DFT results

Crystal & Symmetry & System & Method & Near-Fermi-level density of states (DOS, window half-width ≈ 0.4 eV) [states/eV per atom] \\
\hline
Ti2Ir3Ru3 & P-3m1 & - & HSE12s+SOC & 0.635 \\
Ca4As2HBr & R3m & R3m order with 30% unlike pairs & DFT-r2SCAN & 0.377 \\